the reaction Hf(N(CH3)2)3(Cp)* → Hf(cyclo[CCHCHCHCH])(N(CH3)2)3* + H* on Hf/N-terminated HfN(100) was studied in harmonic transition-state theory on r²SCAN+rVV10//rev-vdW-DF2 (remark: the same calculation in rev-vdW-DF2 missed its lab check on barriers; an adsorbate's ring lies on the surface, and has nearly left its metal), where its log10 of the backward rate constant in s⁻¹ (300 °C, per site at unit coverages) equals -7.7.
Within LAK on r²SCAN geometries, an O atom (bonded to 1 In and 3 Zn; 2.91 Å from the defect) (the lower in coupling of 2 such) at an O vacancy holding two H (charge 0; as two H on metals; the missing O was bonded to 4 Zn; nearest metals Zn at 1.7 Å, Zn at 2.0 Å, Zn at 2.5 Å, Zn at 3.1 Å and Zn at 3.4 Å) in amorphous In-Zn oxide (In:Zn = 1:3) (remark: such values missed their lab check; a learned potential made the glass; includes a lasting rearrangement of the glass) is found to have a quadrupole coupling C_Q of ¹⁷O of 1.10 MHz.
Within HSE06 hybrid DFT, Si_{Zr}-Ge_{Zr} in m-ZrO₂ (ground-state structure at each charge state q) (remark: the supercell may bias an open shell's anisotropy; not checked against measurements) is found to have a slope of the formation energy with tensile biaxial strain in the (001) plane (charge +1, Fermi level at the valence band top) of 198 meV/% and a slope of the formation energy with tensile strain under uniaxial stress along [100] (charge +1, Fermi level at the valence band top) of 30 meV/%.
V_{O}-F_{O} in low quartz (SiO₂) (N↑ − N↓ equivalent to 1 μB at q = 0 and 0 μB at q = -1, higher-lying local minimum at q = 0) was studied in HSE06 hybrid DFT (remark: it has rearranged away from the named sites; such values missed their lab check), where its relaxation energy (charge 0, from the geometry of charge -1) equals 2.41 eV and its relaxation energy (charge -1, from the geometry of charge 0) equals 3.34 eV.
An In atom (neighbours O at 2.03, 2.19, 2.32, 2.34 and 2.37 Å; nearest metal Ga at 3.19 Å; 1.83 Å from the defect) at an O vacancy (charge +1; the missing O was bonded to 1 In and 2 Ga; nearest metals Ga at 1.6 Å, In at 1.8 Å, Ga at 2.6 Å, Ga at 3.3 Å and In at 3.4 Å) in amorphous indium-gallium oxide (1:2 In:Ga) was studied in r2SCAN meta-GGA (remark: a learned potential made the glass; this form is never the stable one in HSE06), where its net s spin on the atom (in its PAW sphere) equals 0.039 electrons, its net p spin on the atom (in its PAW sphere) equals 0.046 electrons and its net d spin on the atom (in its PAW sphere) equals 0.011 electrons.
anatase TiO2 (I41/amd) with F on 3.12% of the O sites (1.8×10²¹ cm⁻³) (periodic array of neutral dopants, at the undoped r2SCAN lattice, no spin-orbit coupling) was studied in r2SCAN meta-GGA (remark: the same calculation in HSE06 missed its lab check), where its Fermi level above the valence band edge equals 3.124 eV, its optical effective mass of the electrons equals 1.16 m_e and its unscreened plasma energy equals 1.47 eV.
Hᵢ-Hf_{Al} in θ-Al₂O₃ (charge +1, spin 1/2, on the Al site with 6 O at a mean 1.93 Å, about Cs symmetry, nucleus: Al with 6 O at 1.82 to 2.02 Å, 4.09 Å from the atom with the most spin, mean of 2 alike) was studied in DD-PBE0 on HSE06 geometries (remark: this charge is never the stable one), where its quadrupole coupling eQVzz/h of ²⁷Al equals -4.63 MHz and its net spin on the atom (in its Voronoi cell) equals 0.008 electrons.
a Si vacancy near the Si₃N₄/Si(111) interface (0.7 Å on the Si side of interface 1, site with 1 N and 3 Si bonded neighbours) was studied in TASK (remark: one site in one model; a metastable level in HSE06; a nearby site is lower; a lower state of another sort isn't counted; the defect moves or rebonds away from this site; includes a wider rearrangement of the stack; the same calculation in HSE06 missed its lab check), where its transition level above valence band of Si (+2/0) equals 0.03 eV.
Within r2SCAN meta-GGA, an O atom (bonded to 3 Ga; 3.39 Å from the defect) at an O vacancy with one H 2.3 Å away (charge -1; as H on metal; the missing O was bonded to 3 Ga; the metals nearest to the vacant site are Ga at 1.0 Å, Ga at 1.7 Å, Ga at 3.0 Å, Ga at 3.5 Å and Ga at 3.6 Å) in glassy Ga₂O₃ (remark: not checked against measurements; a learned potential made the glass; metals trap two of the electrons; includes a lasting rearrangement of the glass; without the cell's charged background, about 0.2 eV higher per unit of positive charge; with the core hole its sign may differ) is found to have an initial-state O 1s binding-energy shift (relative to its element's mean in the defect-free film) of 0.03 eV and an initial-state O 1s binding-energy shift (relative to the same atom without the defect) of -0.43 eV.
Within transition-state theory on rev-vdW-DF2 on r²SCAN+rVV10 geometries, one S atom on free-standing monolayer h-BN with a six-atom hole (one ring) whose 6 rim atoms each carry one H (remark: not checked against measurements; bonds of the sheet break open; the atom probably desorbs more easily than it passes; rough, by a factor of ten or more; no tunnelling) is found to have a log10 of the rate of crossing the barrier through the sheet in s⁻¹ (from where it lands, 25 °C) of -20.2 and a log10 of the rate of crossing the barrier through the sheet in s⁻¹ (from where it lands, 400 °C) of -2.1.
An ordered monolayer of the carboxylic acid C3H6O2 (R-COOH → RCOO* + H*, R = ethyl, H* on a surface anion) on clean AlN(10-10) surface (Γ = 3.24 molecules nm⁻², 1/cell) was studied in rev-vdW-DF2 (remark: this kind of calculation missed its lab check), where its monolayer thickness (from the uncoated surface's top atom to the molecules', not counting H) equals 3.7 Å.
Within r²SCAN on r²SCAN+rVV10 geometries, a slab model of the orthorhombic Pca21 HfO₂ (011) surface (free-standing, 8 cation layers) (P along c, adsorption of 1 NH₂⁻ on the P+ surface and 1 H⁺ on the P− surface per 37 Å²) (remark: not checked against measurements; the bare film is only metastable) is found to have an energy change from the bare film (per pair of charges put on the faces, taking up NH3, negative if favorable) of -2.336 eV.
Within ωB97M-V/SMD//B3LYP-D4, Si–Si backbond rupture by NH₂O⁻ in an aqueous medium at a Si(111) site modeled as a Si(OH)-Si corner of a Si10 cage with H termination (associative attack at 1 molar etchant, with 3 more water molecules included explicitly) (remark: this method missed its lab check; no saddle was found, so a constrained structure stands in for it) is found to have an electronic energy of the second transition state relative to the separated reactants (Si-Si breaks) of -50.9 kJ/mol.
Within r2SCAN meta-GGA, a Ga atom (bonded to 4 O; 3.06 Å from the defect) at interstitial H (charge +1; as a hydroxyl; nearest metals Ga at 2.4 Å, Ga at 2.5 Å, Ga at 2.9 Å, Ga at 3.1 Å and Zn at 3.3 Å) in amorphous gallium-zinc oxide (5:1 Ga:Zn) (remark: not checked against measurements; a learned potential made the glass; without the cell's charged background, about 0.2 eV higher per unit of positive charge; with the core hole its sign may differ) is found to have an initial-state Ga 1s binding-energy shift (relative to its element's mean in the defect-free film) of -0.05 eV and an initial-state Ga 1s binding-energy shift (relative to the same atom without the defect) of -0.04 eV.
the process e⁻ + AsH₂(hmds)(g) → AsH₂(g) + hmds⁺(g, rearranged) + 2 e⁻ (hmds: bis(trimethylsilyl)amido) was studied in B2GP-PLYP-D3(BJ)//ωB97X-D3(BJ) (remark: not checked against measurements), where its thermochemical threshold energy at 0 K equals 8.53 eV.
Within r²SCAN on HSE06 geometries, La on Zr's site next to La on Zr's site in ZrSiO4 in I41/amd (charge -1, spin 1/2, about Cs symmetry, nucleus: La with 8 O at 2.27 to 2.49 Å, part of the defect, 2.39 Å from the atom with the most spin) (remark: the isotropic part lacks core polarization) is found to have an isotropic ¹³⁹La hyperfine coupling a of 2.87 MHz and an axial ¹³⁹La hyperfine coupling b (A∥ = a + 2b) of 37.6 MHz.
Within r2SCAN meta-GGA, In_{Ga}-B_{Ga} in GaN (charge state 0) is found to have a Bader charge of N (one atom 1.1 Å from the defect's centre) of -1.73 e, a Bader charge of N (mean over 2 atoms 2.3 Å from the defect's centre) of -1.71 e, a Bader charge of N (mean over 2 atoms 2.7 Å from the defect's centre) of -1.60 e, a Bader charge of Ga (one atom 2.7 Å from the defect's centre) of 1.60 e, a Bader charge of N (one atom 3.1 Å from the defect's centre) of -1.73 e and a Bader charge of Ga (one atom 3.5 Å from the defect's centre) of 1.60 e.
Within r²SCAN+rVV10, MoOCl₄ on unpassivated CoSi₂(111), Si-Co-Si trilayer-terminated (0.91 intact molecules per nm²) (remark: partly dissociated, with a bond stretched by over 18%; at best metastable, as a reacted form is lower in r2SCAN+rVV10) is found to have a deformation energy of the surface of 0.50 eV, a deformation energy of the adsorbate of 4.57 eV, an interaction energy of the deformed adsorbate and surface of -8.37 eV, a nonlocal dispersion term of the adsorption energy of -0.67 eV, a zero-point energy change on adsorption of 0.00 eV and a highest harmonic wavenumber of the adsorbate of 769 cm-1.
A Cl atom (bonded to Ir of the surface; one of 3 alike) of reacted SnCl4 (split into ClSn (on Ir) and 3 × Cl (on Ir)) on Ir(111), with a quarter layer of O in fcc hollows (2×2) (coverage 0.98 per nm²) was studied in RPBE ΔSCF on r²SCAN+rVV10 geometries (remark: its lab check passed, but had no case like this; other products may be lower), where its core-level Cl 2p3/2 binding energy (from the Fermi level, calibrated to one measured line) equals 197.41 eV.
Within HISS, oxygen vacancy (V_O) close to the interface between amorphous Y₂O₃ and amorphous SiO₂ (within a-Y₂O₃, 1.7 Å beyond interface 1, first shell of 4 Y) (remark: one site in one model; not converged with the cell's size; a lower structure may be missing; the same calculation in HSE06 missed its lab check) is found to have an effective correlation energy U (charge +1) of -0.57 eV.
Within harmonic transition-state theory on RPBE//rev-vdW-DF2, the dissociation of adsorbed HCOOH into adsorbed CHOH and O on N(CH₃)₂-precovered Mo(110) (4.5 N(CH₃)₂ per nm²) (surface cell area 1.12 nm²) (remark: the layer rearranges into a higher form than its reference, and a lower one may exist; any barrier to entering the layer is left out) is found to have a log10 of the reaction probability per collision from the gas (300 °C, if the layer doesn't block it) of -10.5.
Within HSE06 ΔSCF on r²SCAN geometries, V_{O}-N_{O} in alpha-SnO in #129 (charge +1, atom: N with 4 Sn at 2.15 to 2.24 Å, part of the defect) (remark: such values missed their lab check) is found to have a core-level N 1s binding-energy shift (relative to N on O's site at charge -1) of 0.63 eV.
An O atom (bonded to 1 In and 2 Ga; 3.03 Å from the defect) at an O vacancy (charge 0; the missing O was bonded to 3 Ga; nearest metals Ga at 1.4 Å, Ga at 1.7 Å, Ga at 2.4 Å, Ga at 3.5 Å and In at 3.6 Å) in amorphous In-Ga-Zn-O (In:Ga:Zn = 1:4:1) was studied in r2SCAN meta-GGA (remark: such values missed their lab check; a learned potential made the glass), where its quadrupole coupling C_Q of ¹⁷O equals 5.30 MHz and its field-gradient asymmetry η equals 0.51.
The Gd_{Al} defect in rhombohedral perovskite LaAlO₃ (under the most favourable growth conditions for the dopant, Δμ_Gd = -0.93 eV and Δμ_Al = -0.43 eV relative to the elemental phases) was studied in r²SCAN with HSE06 band edges (remark: not converged with the cell's size; the guest's 4f shell is frozen; not checked against measurements), where its formation energy with Fermi level at valence band top (charge 0) equals 3.48 eV and its formation energy with Fermi level in mid gap equals 3.48 eV.
the reaction Ru(cymene)(tmm)* → Ru(cymene)* + tmm* on Ru(0001) precovered with 3.8 NH per nm² (1.59 nm² cell, cymene: p-cymene, tmm: trimethylenemethane) was studied in RPBE//rev-vdW-DF2 (remark: the path may rise further; only an estimate, as no saddle converged), where its energy of the transition state relative to the gas-phase reactant equals 2.88 eV.
Within HISS + one-dimensional multiphonon theory with HSE06 coupling, a complex of substitutional vanadium on the Si site and substitutional Ga on the Si site in 4H-SiC in #186 (on a hexagonal Si lattice site and a quasi-cubic Si lattice site, respectively, total spin moment 0 μB in the 0 charge state and 1 μB in the -1 charge state) (remark: other routes probably dominate; such values missed their lab check badly, and real capture can be far faster) is found to have a direct multiphonon capture cross-section at 300 K (hole capture at charge -1) of 6.1e-19 cm².
Within r2SCAN meta-GGA, an O atom (bonded to 1 Ga and 3 Zn; 3.32 Å from the defect) at an O vacancy (charge +2; the missing O was bonded to 1 Ga and 2 Zn; nearest metals Zn at 2.0 Å, Zn at 2.7 Å, Ga at 2.7 Å, Zn at 2.8 Å and Zn at 3.0 Å) in amorphous Ga-Zn oxide (Ga:Zn = 1:5) (remark: such values missed their lab check; a learned potential made the glass; includes a lasting rearrangement of the glass) is found to have a quadrupole coupling C_Q of ¹⁷O of 3.29 MHz and a field-gradient asymmetry η of 0.66.
An ordered monolayer of the alcohol C12H26O (R-OH → RO* + ½ H2, R = dodecyl) on adsorbate-free Al(111) surface (Γ = 3.63 molecules nm⁻², 1/cell) was studied in BEEF-vdW on rev-vdW-DF2 geometries (remark: this kind of calculation missed its lab check; such changes were mostly too negative; a thicker slab binds a little more weakly), where its change in work function on coating equals -1.33 eV.
Within TASK, oxygen interstitial near the heterointerface of an amorphous HfO₂ film on amorphous In₃GaZn₂O₈ (0.3 Å into the amorphous In₃GaZn₂O₈ layer from interface #2, charge-0 geometry bonded to 1 Hf + 1 In + 1 O, charge--2 geometry bonded to 2 Hf + 1 In) (remark: one site in one model; not converged with the cell's size; its depth differs with its charge; the same calculation in HSE06 missed its lab check) is found to have an effective correlation energy U (charge -1) of -1.34 eV.
Within GGA-PBEsol, randomly placed Ge atoms on Al sites in RuAl in Pm-3m (6.1 per 100 lattice sites, or 12% of the Al sites) is found to have a density of states at the Fermi level of 0.74 states/(eV atom).
Within transition-state theory on rev-vdW-DF2 with r²SCAN+rVV10's prefactor, a single Mg adatom on the bare wurtzite ZnO(10-10) surface (remark: the same calculation in r2SCAN+rVV10 missed its lab check on barriers; the adatom is metastable, as it's lower once it enters or rearranges the surface) is found to have a rate per path of hopping in the easiest direction (25 °C) of 1.2e+08 s⁻¹, a rate per path of hopping in the easiest direction (100 °C) of 1.1e+09 s⁻¹, a rate per path of hopping in the easiest direction (250 °C) of 1.2e+10 s⁻¹ and a rate per path of hopping in the easiest direction (400 °C) of 4.8e+10 s⁻¹.
Within PBEsol ΔSCF on HSE06 geometries, an O atom (bonded to 1 H at 0.96 Å, 1 Si at 1.68 Å and 1 Hf at 2.24 Å; bonded to the added H; 1.6 Å into the amorphous SiO2 from the interface) at interstitial H (charge +1; 2.0 Å into the amorphous SiO2 from the interface) in a stack of amorphous Hf0.5Zr0.5O2 on amorphous SiO2 (remark: atoms' shifts narrowly missed their lab check; one small model of the interface) is found to have a final-state (screening) part of the O 1s shift (relative to the same atom without the defect) of 0.84 eV.